Simulation summary

* rhombohedral Zn8MgCa3 [R3m]: DFT-r2SCAN permittivity at 633 nm (ε1) -19, permittivity at 633 nm (ε2) 18
* tetragonal Al2Ir2Ca [P4/mbm]: DFT-r2SCAN permittivity at 633 nm (ε1) -1.3, permittivity at 633 nm (ε2) 18
* tetragonal Ga3Au4Ba2Si [P-4m2]: DFT-r2SCAN permittivity at 633 nm (ε1) -7.1, permittivity at 633 nm (ε2) 22
* orthorhombic SnGa3Y2 [Pmm2]: DFT-r2SCAN permittivity at 633 nm (ε1) -0.89, permittivity at 633 nm (ε2) 39
* Sc2ON [C2/c]: DFT-r2SCAN permittivity at 633 nm (ε1) -4.7, permittivity at 633 nm (ε2) 1.2
* orthorhombic Cu2Mg5Y [Immm]: DFT-r2SCAN permittivity at 633 nm (ε1) -11, permittivity at 633 nm (ε2) 16
* hexagonal Ni2PTe2 [P6_3/mmc]: r2SCAN+rVV10 permittivity at 633 nm (ε1) -1.0, permittivity at 633 nm (ε2) 22
* SrAg2GaS4 [I-42m]: DFT-r2SCAN permittivity at 633 nm (ε1) 5.1, permittivity at 633 nm (ε2) 2.3